First-principles data

Calculations on tetragonal Zn3CdS4 (#121) with r2SCAN's harmonic phonons, and in part a learned potential's expansion of a structure that it relaxed and DFT didn't yield a band-gap ZPR with r2SCAN phonons of -117 meV, a vibrational correction to the static bandgap at 300 K from r2SCAN lattice dynamics of -203 meV and a temperature coefficient of the bandgap dE_g/dT around 300 K using r2SCAN phonons of -0.450 meV/K.